r2SCAN run on amorphous 5:1:6 indium-gallium-zinc oxide, O atom (bonded to 1 In and 2 Zn; to 2 In and 2 Zn without the defect; 3.17 Å from the defect) at interstitial H (charge -1; as a hydroxyl; nearest metals Zn at 2.4 Å, Zn at 2.5 Å, In at 2.6 Å, In at 2.6 Å and In at 3.1 Å) (remark: not checked against measurements; a learned potential made the glass; it may ionize in a larger cell; metals trap two of the electrons, and in HSE06 such forms are almost never as stable as charge +1; includes a lasting rearrangement of the glass; without the cell's charged background, about 0.2 eV higher per unit of positive charge; with the core hole its sign may differ) finished: initial-state O 1s binding-energy shift (relative to its element's mean in the defect-free film) = -0.72 eV, initial-state O 1s binding-energy shift (relative to the same atom without the defect) = -0.74 eV
HSE06 ΔSCF on r²SCAN geometries run on a-InGaZnO₄ (cooling rate 3 K/ps), Ga atom (with a share of the trapped electrons; neighbours O at 1.90, 1.91 and 1.93 Å; nearest metal Zn at 2.38 Å; 2.76 Å from the defect) at interstitial H (charge -1; as a hydroxyl; nearest metals Zn at 2.5 Å, Ga at 2.7 Å, Ga at 2.8 Å, Zn at 2.8 Å and In at 2.9 Å) (remark: not checked against measurements; a learned potential made the glass; metals trap two of the electrons, and in HSE06 such forms are almost never as stable as charge +1; without the cell's charged background, about 0.2 eV higher per unit of positive charge) finished: core-level Ga 2p binding-energy shift (relative to its element's mean in the defect-free film) = -0.77 eV
B2GP-PLYP-D3(BJ)//ωB97X-D3(BJ) run on SiCl⁻ formation by electron attachment to gas-phase SiClI with loss of a neutral iodine atom (remark: not checked against measurements) finished: thermochemical threshold energy at 0 K = 1.76 eV
PBEsol on HSE06 geometries run on 4H-carborundum, Mn_Si defect, 4H polytype, charge -1, spin 2, on the quasi-cubic site of Si, about Cs symmetry, nucleus: Si with 4 C at 1.87 to 1.90 Å, 3.05 Å from the atom with the most spin (remark: the isotropic part lacks core polarization) finished: isotropic ²⁹Si hyperfine coupling a = -7.21 MHz, axial ²⁹Si hyperfine coupling b (A∥ = a + 2b) = -0.80 MHz